Relaxed structures from a DFT study of the reaction Cl* → Cl(g) (desorption of a radical) at a surface In atom at the trench's edge on otherwise clean InAs(001)-β2(2×4)

They can include metastable forms and reference structures, such as a clean host or a free molecule. Learned potentials proposed many of the starting structures, and made any amorphous part.

A slab (As56ClH24In44, net moment 1 μB), relaxed in r2SCAN+rVV10 with the first 56 atoms held:
125
Lattice="17.2042 0 0 0 17.2042 0 0 0 22.5" pbc="T T F"
H 0.987 0 6
H 3.314 0 6
H 7.615 0 6
H 9.589 0 6
H 11.916 0 6
H 16.217 0 6
H 3.314 4.301 6
H 5.288 4.301 6
H 7.615 4.301 6
H 11.916 4.301 6
H 13.89 4.301 6
H 16.217 4.301 6
H 0.987 8.602 6
H 3.314 8.602 6
H 7.615 8.602 6
H 9.589 8.602 6
H 11.916 8.602 6
H 16.217 8.602 6
H 3.314 12.903 6
H 5.288 12.903 6
H 7.615 12.903 6
H 11.916 12.903 6
H 13.89 12.903 6
H 16.217 12.903 6
As 2.15 0 6.994
As 6.452 0 6.994
As 10.753 0 6.994
As 15.054 0 6.994
As 2.15 4.301 6.994
As 6.452 4.301 6.994
As 10.753 4.301 6.994
As 15.054 4.301 6.994
As 2.15 8.602 6.994
As 6.452 8.602 6.994
As 10.753 8.602 6.994
As 15.054 8.602 6.994
As 2.15 12.903 6.994
As 6.452 12.903 6.994
As 10.753 12.903 6.994
As 15.054 12.903 6.994
In 2.15 2.15 8.514
In 6.452 2.15 8.514
In 10.753 2.15 8.514
In 15.054 2.15 8.514
In 2.15 6.452 8.514
In 6.452 6.452 8.514
In 10.753 6.452 8.514
In 15.054 6.452 8.514
In 2.15 10.753 8.514
In 6.452 10.753 8.514
In 10.753 10.753 8.514
In 15.054 10.753 8.514
In 2.15 15.054 8.514
In 6.452 15.054 8.514
In 10.753 15.054 8.514
In 15.054 15.054 8.514
As 12.897 2.116 9.969
As 4.324 2.174 10.025
As 0.049 2.255 9.963
As 8.618 2.266 10.023
As 8.617 6.34 10.017
As 4.325 6.421 10.029
As 12.899 10.711 9.965
As 4.326 10.786 10.027
As 8.617 10.849 10.023
As 0.049 10.855 9.962
As 4.326 15.028 10.029
As 8.62 14.95 10.027
As 12.973 6.442 10.145
As 17.192 6.415 10.129
As 17.194 15.02 10.125
As 12.97 15.051 10.132
In 8.701 0.009 11.355
In 8.707 8.585 11.351
In 4.379 0.001 11.469
In 16.974 0.126 11.47
In 4.373 8.601 11.457
In 16.948 8.727 11.469
In 13.329 0.079 11.553
In 13.142 4.171 11.628
In 4.414 4.293 11.628
In 13.317 8.683 11.573
In 13.178 12.787 11.582
In 4.43 12.908 11.637
In 17.106 4.228 11.697
In 8.692 4.314 11.716
In 17.131 12.835 11.69
In 8.683 12.896 11.705
As 2.091 0.011 12.842
As 6.569 0.001 12.848
As 2.078 8.619 12.825
As 6.569 8.622 12.841
As 10.936 8.6 12.757
As 10.948 17.197 12.797
As 2.234 4.29 13.199
As 10.874 4.273 13.203
As 15.122 12.027 13.246
As 2.247 12.911 13.203
As 10.898 12.912 13.212
As 15.175 0.906 13.26
As 15.114 3.408 13.267
As 6.527 4.273 13.31
As 15.168 9.526 13.272
As 6.538 12.911 13.327
In 2.893 1.988 14.341
In 10.23 1.977 14.326
In 2.831 6.616 14.305
In 2.874 10.597 14.321
In 10.283 10.587 14.296
In 2.894 15.226 14.322
In 10.196 15.219 14.312
In 10.817 6.613 14.48
In 6.4 6.654 14.579
In 6.558 1.891 14.671
In 6.513 10.525 14.654
In 6.552 15.304 14.659
Cl 12.897 6.711 15.641
As 8.663 7.446 15.833
As 4.406 7.357 16.23
As 4.437 9.839 16.242
As 8.662 9.841 16.187
As 4.457 15.961 16.246
As 4.461 1.24 16.257
As 8.662 1.236 16.251
As 8.651 15.958 16.251

A slab (As56ClH24In44, net moment 1 μB), relaxed in r2SCAN+rVV10 with the first 56 atoms held:
125
Lattice="17.2042 0 0 0 17.2042 0 0 0 22.5" pbc="T T F"
H 0.987 0 6
H 3.314 0 6
H 7.615 0 6
H 9.589 0 6
H 11.916 0 6
H 16.217 0 6
H 3.314 4.301 6
H 5.288 4.301 6
H 7.615 4.301 6
H 11.916 4.301 6
H 13.89 4.301 6
H 16.217 4.301 6
H 0.987 8.602 6
H 3.314 8.602 6
H 7.615 8.602 6
H 9.589 8.602 6
H 11.916 8.602 6
H 16.217 8.602 6
H 3.314 12.903 6
H 5.288 12.903 6
H 7.615 12.903 6
H 11.916 12.903 6
H 13.89 12.903 6
H 16.217 12.903 6
As 2.15 0 6.994
As 6.452 0 6.994
As 10.753 0 6.994
As 15.054 0 6.994
As 2.15 4.301 6.994
As 6.452 4.301 6.994
As 10.753 4.301 6.994
As 15.054 4.301 6.994
As 2.15 8.602 6.994
As 6.452 8.602 6.994
As 10.753 8.602 6.994
As 15.054 8.602 6.994
As 2.15 12.903 6.994
As 6.452 12.903 6.994
As 10.753 12.903 6.994
As 15.054 12.903 6.994
In 2.15 2.15 8.514
In 6.452 2.15 8.514
In 10.753 2.15 8.514
In 15.054 2.15 8.514
In 2.15 6.452 8.514
In 6.452 6.452 8.514
In 10.753 6.452 8.514
In 15.054 6.452 8.514
In 2.15 10.753 8.514
In 6.452 10.753 8.514
In 10.753 10.753 8.514
In 15.054 10.753 8.514
In 2.15 15.054 8.514
In 6.452 15.054 8.514
In 10.753 15.054 8.514
In 15.054 15.054 8.514
As 4.323 2.185 10.02
As 12.897 2.151 9.966
As 0.048 2.261 9.961
As 8.619 2.274 10.014
As 8.616 6.338 10.009
As 4.323 6.421 10.025
As 12.893 10.72 9.958
As 4.323 10.777 10.024
As 0.051 10.854 9.958
As 8.615 10.859 10.007
As 4.323 15.021 10.026
As 8.622 14.953 10.022
As 12.972 6.419 10.141
As 17.192 6.395 10.128
As 17.193 15.022 10.124
As 12.967 15.067 10.124
In 8.697 0.016 11.343
In 8.659 8.595 11.34
In 4.376 0.005 11.455
In 13.303 0.1 11.548
In 16.978 0.131 11.471
In 4.376 8.597 11.469
In 17.045 8.707 11.461
In 4.44 4.301 11.641
In 13.16 8.665 11.574
In 13.06 12.803 11.587
In 4.452 12.896 11.633
In 13.086 4.175 11.685
In 17.12 4.218 11.723
In 8.68 4.314 11.723
In 0.013 12.841 11.688
In 8.668 12.897 11.698
As 2.092 0.018 12.836
As 6.565 0.003 12.832
As 10.938 0.002 12.791
As 10.843 8.569 12.781
As 2.104 8.602 12.87
As 6.555 8.594 12.85
As 15.131 9.569 13.114
As 15.118 12.004 13.126
As 15.165 0.897 13.249
As 2.251 4.302 13.203
As 10.838 4.315 13.232
As 2.28 12.897 13.22
As 10.859 12.887 13.232
As 15.106 3.398 13.269
As 6.533 4.309 13.324
As 6.54 12.892 13.329
In 2.899 1.997 14.336
In 10.218 2 14.307
In 2.923 6.599 14.342
In 10.196 10.553 14.325
In 2.9 15.234 14.315
In 10.195 15.221 14.301
In 2.921 10.585 14.356
In 6.563 1.912 14.638
In 10.647 6.649 14.595
In 6.556 15.299 14.637
In 6.638 6.696 14.674
In 6.585 10.49 14.668
Cl 12.937 6.723 15.364
As 4.476 1.244 16.237
As 8.655 1.239 16.227
As 4.498 7.345 16.238
As 8.704 7.326 16.249
As 4.467 15.965 16.231
As 8.646 15.961 16.233
As 4.489 9.831 16.259
As 8.669 9.812 16.274
